Simulation summary

We ran r2SCAN on a Zn atom (bonded to 4 O; 2.44 Å from the defect) at interstitial H (charge +1; as a hydroxyl; nearest metals Zn at 2.4 Å, Zn at 2.4 Å, In at 2.6 Å, Zn at 2.7 Å and In at 2.9 Å) in a-InGaZnO$_4$ model prepared by cooling at 3 K/ps (remark: not checked against measurements; a learned potential made the glass; without the cell's charged background, about 0.2 eV higher per unit of positive charge; with the core hole its sign may differ) and found that its initial-state Zn 1s core-level shift (CLS) from the mean Zn binding energy in the defect-free film is 0.18 eV and its change in the atom's initial-state Zn 1s binding energy on introducing the defect is 0.21 eV.